First-principles data

self-trapped holes (a peroxide at charge +2) in amorphous InGaZnO4 of low density (5.53 g/cm³), on atoms within a few Å of an O site at the top of the valence band, originally bonded to Ga at 1.84 Å, Zn at 1.87 Å, Zn at 1.91 Å, Fermi level at the conduction band minimum, against the perfect film
functional: HISS
remark: a learned potential made the glass; not checked against measurements, and a related check on crystals missed; a single hole may be bound too weakly; one site in one model
defect formation energy, q = +1: 2.44 eV

SiO2(101) surface (α-cristobalite) bearing 4.9 OH/nm² as single silanols, reaction O-MoCl4* + HCOOH → O-MoCl3(O2CH)* + HCl (co-reactant's ligand exchange; following O-H* + MoCl5 → O-MoCl4* + HCl; the grafted Mo is bonded to one O of the surface), periodic surface cell, 1.63 nm²
functional: rev-vdW-DF2//r2SCAN+rVV10
remark: not checked against measurements; includes a rearrangement after desorption
E_des (product): 0.04 eV